At the MACE-MPA-0 (machine-learned potential) level, Cd₂SeSO₈ (Amm2, orthorhombic) (remark: without LO-TO splitting) shows a highest optical phonon frequency at Γ of 1088 cm-1.
At the PET-OMAD-S (machine-learned potential) level, InBi (Pmmn) (-1% biaxial strain in the (001) plane) (remark: without LO-TO splitting) shows a highest optical phonon frequency at Γ of 127 cm-1.